DFT results

LDA on r2SCAN+rVV10 geometries gives (0001)-oriented wurtzite Al0.67Sc0.33N between short-circuited titanium-terminated TiN(111) electrodes (8 cation planes thick, ordered alloy with zigzag chains of the rarer cation, rock-salt TiN strained to fit the film, single domain, with 1/3 F added for each outermost cation at its top interface, polarized away from the top interface) (remark: not checked against measurements; the electrode is strained by up to 5.6%; an interface reacted; includes any change in the interface's reconstruction) an energy change from the stoichiometric interface (relative to F2 at 0 K, uncorrected) of -3.80 eV per F added. PBEsol on r2SCAN+rVV10 geometries gives a zero-bias MIM junction of FE HfO2(111) (Pca2_1) with Ru(0001) on both sides (6 cation planes thick, hcp Ru strained to fit the film, abrupt single-domain model, polarization counted from cubic fluorite, with 1/2 F added for each outermost cation at its top interface, polarized away from the top interface) (remark: not checked against measurements; includes any change in the interface's reconstruction) an energy change from the stoichiometric interface (relative to F2 at 0 K, uncorrected) of -2.96 eV per F added.